DFT results

At the DFT (PBEsol) level, tetragonal Ni₆SnMn in #123 (SL with (m, n) = (2, 2)) shows a volume per atom of 11.6 Å^3/atom.
At the mBEEF level, tetragonal Al₂TiCd in #123 shows a volume per atom of 16.6 Å^3/atom.